Simulation summary

Task: estimate the r2SCANh result for garnet-type Li3Sm3Te2O12.
Answer: volume 12.0 Å³ per atom